Q: What does DFT-r2SCAN give for the (010) surface of LaMg5Zn2 (Immm)?
A: The WF is 3.33 eV.

Q: What does DFT-r2SCAN give for the (211) surface of L12 ScPt3 (Pm-3m)?
A: The WF is 4.57 eV.

Q: What does DFT-r2SCAN give for the (102) surface of TaIr3Al2 (P4/mmm)?
A: The WF is 4.69 eV.

Q: What does DFT-r2SCAN give for the (10-10) surface of Zr3Pt4 (R-3)?
A: The WF is 3.79 eV.

Q: What does DFT (LDA) give for Zr5Sn3 (11-22) (P63/mcm)?
A: The WF is 4.06 eV.

Q: What does DFT-r2SCAN give for WMo8 (332) (I4/mmm)?
A: The WF is 4.04 eV.

Q: What does DFT-r2SCAN give for ThGe2 (130) (Cmcm)?
A: The WF is 3.89 eV.

Q: What does DFT-r2SCAN give for B2 CoGa (221) (Pm-3m)?
A: The WF is 4.60 eV.